Within HSE06, Co2WSi3 in P-4m2 (+0.8% biaxial strain in the (001) plane) is found to have a unit-cell parameter a of 3.863 Å, a c-axis length of 5.361 Å, a crystal density of 8.012 g/cm³, a mean nearest-neighbour distance of 2.348 Å, a shortest Si–neighbor distance in the first coordination shell of 2.342 Å and a d_max from Si to its first coordination shell of 2.359 Å.